Computed values

rev-vdW-DF2 run on solid Lu(iPr-guan)3, molecular crystal, space group P-1, 2 formula units per primitive cell, hypothetical packing copied from the Er analogue (remark: this method missed its lab check on differences between like compounds) finished: zero-point energy change on sublimation = -4.2 kJ/mol
rev-vdW-DF2 run on solid Al2Mg(acac)4(OiPr)4, molecular crystal, space group Ccce, 2 formula units per primitive cell (remark: this method missed its lab check on differences between like compounds) finished: zero-point energy change on sublimation = -4.2 kJ/mol
rev-vdW-DF2 run on solid Ti(C4H10Se)2Cl4 (C4H10Se has SMILES CC[Se]CC), molecular crystal, SG P21/c, 4 f.u./primitive cell (remark: this method missed its lab check on differences between like compounds) finished: zero-point energy change on sublimation = -1.3 kJ/mol